{"formula": "B4 ZnO", "case": "sodium-sulfur pair (NaZn–SO), charge 0, spin 1/2, about C3v symmetry, nucleus: Zn with 4 O at 1.94 to 2.01 Å, 5.04 Å from the atom with the most spin, mean of 3 alike", "xc": "DD-PBE0 on HSE06 geometries", "remark": "this charge is never the stable one; the isotropic part lacks core polarization", "isotropic hyperfine coupling constant of ⁶⁷Zn [MHz]": -2.69, "⁶⁷Zn dipolar hyperfine coupling T (A∥ = a_iso + 2T) [MHz]": 0.40}